Relaxed structures from a DFT study of a Si vacancy near the interface of SiO2 on the polar faces of 4H-SiC (model 3)

They can include metastable forms and reference structures, such as a clean host or a free molecule. Learned potentials proposed many of the starting structures, and made any amorphous part.

A periodic cell (C91H8O62Si118, charge +4), relaxed in r2SCAN:
279
Lattice="11.0972 0 0 -0.4268 11.089 0 -0.2774 0.1456 26.3739" pbc="T T T"
C 4.121 4.492 0.597
C 3.271 7.487 0.58
C 0.021 0.033 0.738
C 8.023 0.773 0.662
C 5.027 1.52 0.686
C 1.974 2.13 0.712
C 10.13 2.99 0.724
C 7.133 3.751 0.668
C 1.163 5.193 0.74
C 5.504 9.633 0.67
C 9.296 5.945 0.785
C 6.305 6.693 0.751
C 0.324 8.152 0.774
C 8.499 8.962 0.79
C 2.419 10.429 0.794
Si 3.729 2.763 1.231
Si 9.737 1.25 1.274
Si 6.737 2.022 1.293
Si 8.832 4.23 1.317
Si 5.845 4.969 1.295
Si 2.869 5.735 1.268
Si 8.016 7.189 1.325
Si 5.005 7.931 1.293
Si 4.203 10.88 1.275
Si 0.694 3.498 1.355
Si -0.12 6.434 1.369
Si 2.005 8.629 1.37
Si 10.201 9.421 1.396
Si 7.162 10.174 1.355
Si 1.565 0.519 1.635
C 9.718 1.264 3.206
C 6.719 2.003 3.197
C 3.718 2.749 3.167
C 0.741 3.481 3.234
C 8.847 4.216 3.22
C 5.858 4.959 3.198
C 2.886 5.718 3.186
C 8.014 7.2 3.216
C 5.005 7.917 3.198
C 2.031 8.658 3.248
C 7.161 10.145 3.233
C 4.16 10.872 3.192
C -0.101 6.437 3.254
C 10.17 9.41 3.272
C 1.604 0.528 3.41
Si 6.294 0.279 3.83
Si 8.418 2.495 3.84
Si 5.44 3.239 3.82
Si 2.454 3.992 3.834
Si 7.57 5.465 3.828
Si 4.59 6.191 3.845
Si 6.717 8.413 3.836
Si 3.339 1.034 3.876
Si 0.294 1.781 3.913
Si 10.54 4.721 3.88
Si 1.607 6.925 3.874
Si 9.717 7.681 3.874
Si 3.74 9.147 3.851
Si 0.754 9.867 3.947
Si 8.868 10.635 3.867
C 6.288 0.258 5.739
C 2.449 3.986 5.737
C 7.579 5.478 5.722
C 6.719 8.408 5.731
C 3.734 9.141 5.746
C 3.324 1.031 5.764
C 0.311 1.779 5.786
C 8.409 2.499 5.778
C 5.45 3.231 5.762
C 10.533 4.718 5.792
C 4.609 6.173 5.764
C 1.612 6.928 5.767
C 9.722 7.688 5.765
C 0.759 9.888 5.815
C 8.863 10.637 5.76
Si 6.705 1.961 6.334
Si 7.156 10.119 6.35
Si 1.604 0.542 6.401
Si 9.709 1.273 6.376
Si 3.727 2.76 6.36
Si 0.74 3.504 6.396
Si 8.801 4.246 6.395
Si 5.92 4.954 6.384
Si 2.897 5.699 6.387
Si -0.1 6.453 6.393
Si 8.013 7.202 6.359
Si 5.017 7.91 6.366
Si 2.037 8.649 6.41
Si 10.144 9.408 6.411
Si 4.152 10.86 6.36
C 9.682 1.303 8.244
C 3.75 2.773 8.236
C 8.025 7.225 8.245
C 7.141 10.123 8.234
C 4.154 10.856 8.238
C 1.596 0.56 8.291
C 0.716 3.521 8.281
C 8.647 4.254 8.329
C 6.065 4.873 8.327
C 2.927 5.696 8.274
C -0.089 6.461 8.28
C 5.015 7.902 8.253
C 2.035 8.659 8.296
C 10.146 9.429 8.299
Si 8.026 0.716 8.838
Si 10.984 0.063 8.942
Si 4.921 1.476 8.855
Si 2.016 2.285 8.933
Si 10.082 3.02 8.912
Si 4.212 4.466 8.928
Si 1.194 5.234 8.931
Si 9.299 6.036 8.915
Si 6.348 6.752 8.899
Si 3.31 7.424 8.936
Si 8.457 8.928 8.93
Si 5.439 9.633 8.885
Si 2.436 10.39 8.922
C 7.269 4.211 8.986
Si 0.329 8.199 8.96
C 7.187 3.882 10.45
C 7.991 0.806 10.68
C 5.004 1.562 10.698
C 6.323 6.758 10.75
C 10.977 0.087 10.838
C 2.046 2.307 10.824
C 10.151 3.01 10.763
C 4.141 4.505 10.792
C 1.177 5.261 10.82
C 9.328 6.03 10.774
C 3.299 7.448 10.834
C 8.454 8.934 10.831
C 5.438 9.666 10.755
C 2.456 10.43 10.802
C 0.338 8.235 10.869
Si 6.727 2.08 11.18
Si 8.907 4.289 11.29
Si 5.857 5.035 11.287
Si 9.667 1.318 11.431
Si 0.745 3.539 11.431
Si 5.014 7.946 11.408
Si 7.142 10.158 11.383
Si 4.174 10.907 11.384
Si 1.604 0.58 11.453
Si 3.756 2.803 11.476
Si 2.867 5.726 11.501
Si -0.074 6.51 11.492
Si 8.025 7.194 11.469
Si 2.051 8.721 11.505
Si 10.149 9.461 11.536
C 6.727 2.075 12.986
C 8.896 4.288 13.097
C 5.87 5.018 13.089
C 7.141 10.152 13.241
C 1.606 0.618 13.321
C 9.605 1.328 13.338
C 0.706 3.546 13.294
C 5.031 7.913 13.265
C 4.201 10.929 13.25
C 3.8 2.806 13.435
C 2.873 5.702 13.442
C -0.055 6.517 13.401
C 8.031 7.145 13.379
C 2.087 8.76 13.417
C 10.155 9.491 13.482
Si 6.334 0.399 13.73
Si 8.276 2.695 13.834
Si 3.359 1.053 13.93
Si 0.234 1.826 13.858
Si 5.649 3.338 13.863
Si 10.504 4.789 13.901
Si 7.535 5.301 13.886
Si 4.641 6.171 13.879
Si 6.735 8.396 13.863
Si 9.719 7.72 14.049
Si 3.855 9.204 13.967
Si 8.773 10.695 14.011
Si 2.386 3.944 14.061
Si 1.664 7.039 14.06
Si 0.808 10.026 14.088
C 7.154 3.751 15.079
O 6.492 0.681 15.324
O 3.432 0.855 15.538
O 0.078 1.894 15.46
O 10.139 4.817 15.505
O 4.907 5.946 15.468
H 9.703 7.689 15.528
O 6.695 8.306 15.477
O 4.221 9.204 15.579
O 8.442 10.713 15.626
O 2.052 3.645 15.669
O 1.827 7.278 15.67
O 1.017 10.273 15.715
H 7.155 3.731 16.165
Si 7.524 0.092 16.443
Si 1.009 2.668 16.54
Si 5.529 8.799 16.503
Si 2.411 0.185 16.615
Si 10.486 4.908 17.099
Si 4.719 6.067 17.079
Si 1.874 6.781 17.224
O 6.25 10.043 17.241
O 1.71 1.467 17.335
O 7.909 1.268 17.449
O 0.564 5.926 17.383
O 3.174 5.863 17.436
O 0.005 3.467 17.512
O 5.178 7.577 17.49
O 5.532 4.903 17.814
O 2.736 10.536 17.814
O 9.312 5.512 18.028
O 1.847 7.84 18.434
Si 7.612 1.698 18.964
O 7.045 3.206 19.021
Si 5.729 4.122 19.223
O 10.515 7.649 19.415
Si 2.591 10.536 19.436
Si 9.618 6.282 19.456
O 4.466 3.189 19.617
O 6.556 0.688 19.682
Si 0.911 8.224 19.719
O 9.014 1.631 19.774
O 1.164 9.833 19.832
O 3.842 9.617 19.921
O 8.175 6.689 20.03
O 3.08 0.945 20.062
O 5.978 5.225 20.374
O 10.416 5.175 20.353
O 5.874 7.877 20.522
Si 3.865 2.188 20.754
Si 6.769 6.565 20.803
Si 4.779 8.945 21.051
O 1.354 7.621 21.171
Si 6.296 0.605 21.293
Si 9.066 1.699 21.379
O 5.056 1.565 21.664
O 2.941 3.047 21.764
Si 10.362 4.496 21.814
O 5.584 10.17 21.767
O 9.422 3.188 21.852
O 10.148 0.664 21.996
O 7.631 1.215 21.992
O 2.818 5.703 22.105
O 3.812 8.15 22.074
Si 2.472 7.277 22.281
O 0.702 4.146 22.443
O 7.111 6.413 22.392
Si 2.301 4.254 22.605
O 9.658 5.564 22.788
O 8.723 9.625 23.245
Si 8.269 6.001 23.423
Si 9.491 11.041 23.406
O 2.012 7.581 23.863
O -0.132 10.976 24.107
O 2.693 4.19 24.212
O 8.675 7.267 24.341
Si 8.053 8.723 24.403
O 9.06 0.803 24.486
O 7.775 4.925 24.511
O 6.446 8.605 24.537
O 5.277 4.104 24.616
O 7.173 2.428 24.665
O 3.938 9.126 24.705
O 5.957 11.104 24.671
O 4.105 6.405 24.777
Si 3.173 7.72 25.014
Si 3.916 4.816 25.075
Si 7.605 0.981 25.161
Si 6.769 3.876 25.167
Si 5.381 9.671 25.167
Si 0.767 0.368 25.542
O 1.405 1.936 25.732
O 8.539 9.428 25.786
O 1.775 10.628 25.803
H 4.759 1.651 25.96
H 9.883 3.167 25.998
H 0.833 5.329 26.014
H 6.043 6.837 26.029
H 0.035 8.295 26.049
H 9.048 6.106 26.068

A periodic cell (C91H8O62Si118, net moment 2 μB), relaxed in r2SCAN:
279
Lattice="11.0972 0 0 -0.4268 11.089 0 -0.2774 0.1456 26.3739" pbc="T T T"
C 4.119 4.519 0.615
C 3.269 7.506 0.588
C 8.025 0.817 0.683
C 5.027 1.554 0.715
C 10.127 3.037 0.734
C 7.131 3.79 0.685
C 1.15 5.243 0.749
C 5.503 9.67 0.679
C 0.037 0.078 0.751
C 1.96 2.211 0.773
C 9.292 5.991 0.794
C 6.307 6.733 0.764
C 0.328 8.194 0.794
C 8.504 9.007 0.826
C 2.414 10.434 0.848
Si 9.769 1.288 1.279
Si 6.731 2.058 1.328
Si 3.719 2.781 1.26
Si 0.722 3.522 1.348
Si 8.846 4.266 1.326
Si 5.846 5.006 1.313
Si 2.861 5.762 1.27
Si 8.024 7.228 1.347
Si 5.006 7.965 1.302
Si 4.189 10.912 1.292
Si -0.11 6.476 1.372
Si 2.025 8.68 1.374
Si 10.226 9.47 1.405
Si 7.167 10.211 1.376
Si 1.624 0.567 1.628
C 9.728 1.299 3.204
C 6.72 2.061 3.226
C 3.733 2.795 3.197
C 0.742 3.523 3.243
C 8.85 4.258 3.22
C 5.858 5.014 3.205
C 2.88 5.753 3.184
C 8.013 7.241 3.233
C 5.003 7.968 3.201
C 7.158 10.194 3.25
C 4.172 10.92 3.21
C -0.103 6.474 3.258
C 2.036 8.688 3.261
C 10.176 9.449 3.28
C 1.618 0.568 3.417
Si 8.439 2.532 3.847
Si 2.454 4.026 3.842
Si 7.576 5.497 3.845
Si 4.579 6.241 3.839
Si 6.718 8.459 3.848
Si 6.301 0.339 3.874
Si 3.347 1.077 3.898
Si 0.311 1.813 3.911
Si 5.446 3.311 3.872
Si 10.551 4.752 3.88
Si 1.604 6.965 3.874
Si 9.725 7.719 3.876
Si 3.737 9.2 3.861
Si 0.766 9.909 3.945
Si 8.878 10.673 3.873
C 8.445 2.522 5.74
C 2.457 4.021 5.744
C 7.596 5.5 5.737
C 4.566 6.259 5.736
C 6.715 8.451 5.739
C 6.308 0.351 5.781
C 3.338 1.082 5.782
C 0.323 1.799 5.789
C 5.464 3.347 5.82
C 10.547 4.742 5.79
C 1.597 6.968 5.766
C 9.726 7.716 5.761
C 3.729 9.216 5.752
C 0.761 9.923 5.816
C 8.87 10.659 5.762
Si 1.618 0.571 6.408
Si 9.72 1.289 6.386
Si 6.75 2.092 6.415
Si 3.749 2.811 6.393
Si 0.752 3.522 6.396
Si 8.827 4.232 6.402
Si 2.872 5.741 6.377
Si -0.111 6.47 6.394
Si 8.021 7.223 6.355
Si 4.993 7.977 6.355
Si 2.034 8.688 6.407
Si 10.146 9.427 6.41
Si 7.157 10.171 6.372
Si 4.177 10.931 6.394
Si 5.896 5.135 6.456
C 8.008 7.185 8.227
C 4.977 7.939 8.23
C 1.611 0.548 8.3
C 9.736 1.25 8.258
C 6.832 2.156 8.324
C 3.735 2.776 8.264
C 0.755 3.499 8.28
C 8.73 4.125 8.319
C 2.834 5.736 8.261
C -0.138 6.439 8.28
C 2.022 8.678 8.295
C 10.14 9.403 8.299
C 7.159 10.132 8.253
C 4.193 10.924 8.272
Si 6.263 6.644 8.692
Si 8.038 0.766 8.874
Si 5.05 1.588 8.894
Si 2.041 2.27 8.93
Si 10.146 2.961 8.886
Si 4.073 4.497 8.919
Si 1.149 5.224 8.916
Si 9.239 5.921 8.884
Si 3.285 7.436 8.909
Si 0.31 8.172 8.942
Si 8.437 8.892 8.912
Si 5.451 9.651 8.877
Si 2.47 10.407 8.917
Si 10.573 11.121 8.932
C 7.467 3.443 8.968
C 7.217 3.664 10.486
C 6.301 6.64 10.62
C 8.021 0.72 10.735
C 4.997 1.512 10.764
C 2.045 2.255 10.833
C 10.165 2.948 10.756
C 4.113 4.451 10.79
C 1.167 5.213 10.812
C 9.315 5.946 10.756
C 3.288 7.405 10.814
C 8.45 8.863 10.82
C 5.447 9.615 10.755
C 2.458 10.382 10.808
C -0.537 11.117 10.843
C 0.332 8.179 10.86
Si 6.74 1.977 11.249
Si 5.885 4.916 11.179
Si 8.891 4.201 11.274
Si 5.026 7.866 11.333
Si 1.608 0.527 11.444
Si 9.675 1.255 11.434
Si 0.744 3.484 11.417
Si 8.005 7.108 11.383
Si 7.159 10.097 11.379
Si 4.176 10.86 11.382
Si 3.754 2.744 11.476
Si 2.86 5.677 11.475
Si -0.094 6.449 11.458
Si 2.048 8.67 11.48
Si 10.145 9.401 11.512
C 5.884 4.932 13.02
C 6.731 1.973 13.059
C 8.907 4.217 13.098
C 5.043 7.837 13.216
C 1.612 0.558 13.326
C 0.714 3.488 13.296
C 8.018 7.073 13.317
C 7.146 10.078 13.252
C 4.2 10.852 13.264
C 9.62 1.268 13.358
C 3.799 2.751 13.447
C 2.872 5.649 13.43
C -0.063 6.455 13.378
C 2.086 8.693 13.412
C 10.156 9.426 13.477
Si 6.334 0.308 13.752
Si 0.246 1.764 13.848
Si 8.288 2.626 13.844
Si 5.657 3.273 13.847
Si 7.536 5.232 13.829
Si 4.66 6.089 13.805
Si 6.744 8.317 13.814
Si 3.371 0.991 13.916
Si 10.511 4.726 13.875
Si 3.866 9.12 13.93
Si 2.395 3.886 14.041
Si 1.655 6.971 14.026
Si 9.704 7.646 13.995
Si 8.782 10.628 13.998
Si 0.814 9.96 14.068
C 7.156 3.715 15.071
O 6.46 0.547 15.368
O 4.908 5.874 15.418
O 6.715 8.214 15.44
O 3.44 0.811 15.539
O 0.099 1.835 15.461
O 10.194 4.783 15.507
H 9.655 7.6 15.476
O 4.235 9.093 15.562
O 8.458 10.644 15.633
O 2.06 3.607 15.675
O 1.772 7.195 15.66
O 1.027 10.211 15.715
H 7.15 3.721 16.157
Si 7.106 11.075 16.442
Si 1.025 2.618 16.524
Si 5.556 8.701 16.463
Si 2.415 0.137 16.592
Si 4.728 5.992 17.016
Si 10.516 4.853 17.091
Si 1.877 6.727 17.206
O 1.719 1.415 17.337
O 6.287 9.916 17.252
O 3.187 5.823 17.416
O 7.905 1.163 17.466
O 0.017 3.406 17.514
O 0.591 5.854 17.467
O 5.219 7.479 17.464
O 5.514 4.813 17.769
O 2.754 10.506 17.807
O 9.334 5.459 18.025
O 1.868 7.801 18.416
Si 7.605 1.636 18.96
O 7.041 3.149 19.005
Si 5.732 4.079 19.192
Si 9.645 6.248 19.438
O 10.536 7.621 19.404
Si 2.602 10.513 19.42
O 4.473 3.159 19.632
O 6.535 0.652 19.694
Si 0.938 8.19 19.703
O 9 1.586 19.784
O 1.176 9.803 19.809
O 3.85 9.601 19.927
O 8.198 6.668 20.004
O 3.075 0.921 20.059
O 5.997 5.21 20.314
O 10.439 5.163 20.362
O 5.9 7.863 20.498
Si 3.852 2.164 20.764
Si 6.789 6.542 20.773
Si 4.796 8.916 21.045
O 1.379 7.612 21.162
Si 6.286 0.582 21.309
Si 9.053 1.688 21.391
O 5.031 1.525 21.677
O 2.928 3.033 21.762
O 9.401 3.192 21.823
Si 10.361 4.487 21.827
O 5.595 10.141 21.767
O 10.136 0.674 22.018
O 7.608 1.225 21.988
O 3.838 8.1 22.05
O 2.793 5.682 22.1
Si 2.481 7.263 22.299
O 7.117 6.374 22.355
O 0.695 4.117 22.454
Si 2.299 4.237 22.634
O 9.655 5.562 22.786
O 8.745 9.658 23.268
Si 8.261 6.005 23.427
Si 9.505 11.079 23.46
O 2.021 7.603 23.855
O -0.121 11.05 24.126
O 2.71 4.186 24.218
O 8.665 7.295 24.296
Si 8.059 8.758 24.426
O 9.03 0.851 24.481
O 7.769 4.931 24.503
O 6.452 8.637 24.528
O 5.279 4.146 24.619
O 7.144 2.452 24.672
O 3.962 9.126 24.686
O 5.96 11.124 24.673
O 4.074 6.415 24.763
Si 3.914 4.833 25.117
Si 3.168 7.746 25.051
Si 7.591 1.014 25.202
Si 6.759 3.898 25.206
Si 5.384 9.694 25.197
Si 0.829 0.42 25.574
O 1.375 1.993 25.721
O 8.541 9.451 25.798
O 1.752 10.573 25.795
H 4.756 1.69 25.99
H 9.888 3.208 26.01
H 0.818 5.378 26.024
H 6.048 6.873 26.042
H 9.049 6.151 26.078
H 0.049 8.345 26.069

A periodic cell (C91H8O62Si118, net moment 2 μB), relaxed in r2SCAN:
279
Lattice="11.0972 0 0 -0.4268 11.089 0 -0.2774 0.1456 26.3739" pbc="T T T"
C 4.115 4.496 0.594
C 3.268 7.485 0.581
C 0.032 0.051 0.737
C 8.026 0.789 0.658
C 5.021 1.524 0.686
C 1.95 2.183 0.741
C 10.123 3.012 0.714
C 7.127 3.764 0.662
C 1.148 5.221 0.737
C 6.306 6.71 0.747
C 5.503 9.646 0.667
C 9.292 5.969 0.78
C 0.327 8.172 0.785
C 8.504 8.985 0.809
C 2.409 10.409 0.835
Si 3.706 2.751 1.222
Si 9.766 1.263 1.261
Si 6.73 2.027 1.293
Si 0.718 3.498 1.326
Si 8.842 4.243 1.304
Si 5.842 4.982 1.289
Si 2.859 5.739 1.257
Si 8.023 7.206 1.33
Si 5.006 7.941 1.292
Si 4.183 10.883 1.274
Si -0.111 6.455 1.361
Si 2.023 8.656 1.369
Si 10.223 9.446 1.397
Si 7.168 10.186 1.359
Si 1.617 0.543 1.611
C 9.723 1.275 3.187
C 6.719 2.021 3.182
C 3.711 2.758 3.151
C 0.736 3.497 3.221
C 8.846 4.237 3.198
C 5.852 4.979 3.177
C 2.879 5.727 3.172
C -0.104 6.456 3.247
C 8.01 7.219 3.216
C 5.005 7.939 3.192
C 7.158 10.165 3.233
C 4.163 10.886 3.193
C 2.035 8.662 3.257
C 10.171 9.425 3.275
C 1.606 0.541 3.401
Si 6.295 0.302 3.841
Si 8.431 2.509 3.817
Si 5.426 3.254 3.797
Si 2.448 3.998 3.82
Si 7.569 5.477 3.817
Si 4.58 6.211 3.824
Si 6.718 8.434 3.842
Si 3.336 1.044 3.876
Si 0.303 1.791 3.897
Si 10.551 4.733 3.855
Si 1.605 6.939 3.869
Si 9.72 7.695 3.871
Si 3.739 9.165 3.859
Si 0.762 9.883 3.939
Si 8.873 10.653 3.864
C 6.297 0.305 5.741
C 8.428 2.511 5.713
C 5.426 3.253 5.692
C 2.447 3.994 5.726
C 7.57 5.481 5.71
C 4.588 6.206 5.728
C 6.719 8.434 5.739
C 3.322 1.038 5.763
C 0.312 1.784 5.778
C 10.55 4.734 5.757
C 1.608 6.941 5.765
C 9.716 7.693 5.762
C 3.742 9.167 5.758
C 0.758 9.895 5.813
C 8.865 10.648 5.757
Si 6.716 2.047 6.332
Si 8.828 4.238 6.346
Si 5.875 4.963 6.329
Si 1.603 0.549 6.4
Si 9.703 1.287 6.375
Si 3.728 2.768 6.356
Si 0.737 3.511 6.383
Si 2.889 5.709 6.373
Si -0.105 6.456 6.386
Si 8.004 7.203 6.359
Si 5.019 7.924 6.372
Si 2.04 8.662 6.408
Si 10.139 9.414 6.407
Si 7.151 10.161 6.369
Si 4.171 10.894 6.38
C 6.75 2.224 8.235
C 3.707 2.763 8.239
C 6.004 4.834 8.236
C 8.012 7.217 8.244
C 1.595 0.549 8.294
C 9.704 1.285 8.253
C 0.706 3.517 8.273
C 8.652 4.195 8.254
C 2.917 5.697 8.265
C -0.112 6.444 8.276
C 5.032 7.886 8.262
C 2.04 8.662 8.297
C 10.14 9.419 8.299
C 7.144 10.19 8.258
C 4.185 10.903 8.262
C 7.138 3.751 8.423
Si 10.975 0.061 8.93
Si 7.986 0.867 8.862
Si 5.013 1.58 8.87
Si 2.007 2.282 8.916
Si 10.062 3.012 8.879
Si 4.204 4.444 8.888
Si 1.184 5.226 8.912
Si 9.248 5.956 8.885
Si 6.347 6.635 8.868
Si 3.319 7.418 8.92
Si 0.319 8.185 8.945
Si 8.432 8.938 8.918
Si 5.452 9.642 8.881
Si 2.46 10.404 8.916
C 7.951 0.865 10.734
C 6.35 6.61 10.744
C 10.953 0.079 10.841
C 4.946 1.511 10.751
C 2.014 2.287 10.825
C 10.112 3.018 10.759
C 4.164 4.454 10.778
C 1.186 5.241 10.811
C 9.346 6.027 10.767
C 3.307 7.417 10.829
C 8.435 8.93 10.831
C 5.442 9.62 10.764
C 2.442 10.399 10.808
C 0.339 8.221 10.864
Si 6.616 2.127 11.301
Si 5.953 4.809 11.316
Si 1.587 0.556 11.438
Si 9.634 1.323 11.431
Si 0.72 3.526 11.414
Si 8.892 4.32 11.354
Si 8.024 7.161 11.439
Si 5.042 7.864 11.383
Si 7.132 10.177 11.381
Si 4.16 10.868 11.385
Si 3.73 2.763 11.469
Si 2.893 5.685 11.472
Si -0.067 6.492 11.463
Si 2.053 8.691 11.489
Si 10.139 9.446 11.513
C 6.707 2.023 13.111
C 5.881 4.954 13.133
C 8.917 4.27 13.178
C 1.599 0.588 13.322
C 0.707 3.522 13.295
C 5.04 7.869 13.256
C 7.136 10.127 13.254
C 4.19 10.88 13.268
C 9.604 1.312 13.355
C 2.877 5.67 13.436
C -0.053 6.495 13.382
C 8.032 7.117 13.367
C 2.086 8.719 13.429
C 3.785 2.776 13.456
C 10.151 9.467 13.478
Si 6.319 0.344 13.766
Si 0.234 1.799 13.844
Si 6.746 8.361 13.837
Si 3.356 1.019 13.916
Si 8.283 2.666 13.877
Si 5.645 3.298 13.94
Si 10.53 4.772 13.906
Si 7.542 5.269 13.914
Si 4.651 6.125 13.851
Si 2.388 3.91 14.047
Si 1.659 6.993 14.037
Si 9.72 7.69 14.018
Si 3.861 9.154 13.955
Si 8.774 10.671 13.997
Si 0.806 9.992 14.068
C 7.172 3.729 15.152
O 6.434 0.559 15.386
O 3.423 0.836 15.539
O 0.086 1.864 15.457
O 10.256 4.857 15.54
O 4.878 5.934 15.466
H 9.709 7.657 15.501
O 6.713 8.273 15.464
O 4.226 9.132 15.59
O 8.449 10.688 15.632
O 2.046 3.632 15.683
O 1.759 7.176 15.68
O 1.015 10.236 15.716
H 7.205 3.715 16.237
Si 1.01 2.639 16.527
Si 5.553 8.749 16.49
Si 7.1 11.11 16.451
Si 2.403 0.16 16.594
Si 10.536 4.882 17.128
Si 4.733 6.043 17.064
Si 1.879 6.747 17.237
O 1.703 1.436 17.339
O 6.29 9.959 17.281
O 7.9 1.209 17.461
O -0.002 3.414 17.525
O 3.2 5.871 17.482
O 5.231 7.53 17.501
O 0.626 5.845 17.558
O 5.533 4.858 17.794
O 2.741 10.53 17.808
O 9.336 5.5 18.03
O 1.847 7.859 18.412
Si 7.607 1.664 18.962
O 7.054 3.18 19.024
Si 5.74 4.105 19.207
Si 9.64 6.279 19.449
O 10.523 7.657 19.421
Si 2.597 10.534 19.422
O 4.48 3.178 19.627
O 6.532 0.679 19.689
Si 0.927 8.224 19.71
O 9.005 1.59 19.776
O 1.17 9.835 19.829
O 3.845 9.616 19.921
O 8.19 6.688 20.014
O 3.083 0.941 20.057
O 5.992 5.226 20.341
O 10.432 5.183 20.362
O 5.894 7.88 20.504
Si 3.859 2.183 20.759
Si 6.783 6.562 20.786
Si 4.788 8.935 21.043
O 1.375 7.626 21.16
Si 6.286 0.601 21.303
Si 9.063 1.684 21.383
O 5.038 1.55 21.677
O 2.927 3.048 21.75
O 9.419 3.185 21.816
Si 10.36 4.492 21.819
O 5.587 10.161 21.761
O 10.138 0.657 22.001
O 7.615 1.23 21.982
O 3.83 8.119 22.048
O 2.797 5.694 22.088
Si 2.478 7.273 22.293
O 0.697 4.134 22.443
O 7.113 6.398 22.368
Si 2.298 4.25 22.621
O 9.645 5.554 22.783
O 8.734 9.638 23.248
Si 8.257 6.002 23.429
Si 9.503 11.055 23.439
O 2.018 7.596 23.852
O -0.126 11.009 24.11
O 2.702 4.187 24.204
O 8.673 7.282 24.305
Si 8.057 8.743 24.416
O 9.033 0.833 24.459
O 7.757 4.921 24.493
O 6.45 8.617 24.517
O 5.273 4.125 24.598
O 7.146 2.432 24.651
O 3.959 9.112 24.679
O 5.96 11.104 24.656
O 4.077 6.405 24.751
Si 3.167 7.732 25.044
Si 3.913 4.822 25.101
Si 7.593 0.993 25.18
Si 6.753 3.877 25.185
Si 5.384 9.675 25.185
Si 0.82 0.387 25.557
O 1.356 1.963 25.694
O 8.539 9.443 25.784
O 1.744 10.544 25.783
H 4.747 1.649 25.961
H 9.882 3.18 25.989
H 0.816 5.362 26.011
H 6.047 6.858 26.025
H 9.054 6.133 26.066
H 0.051 8.327 26.061
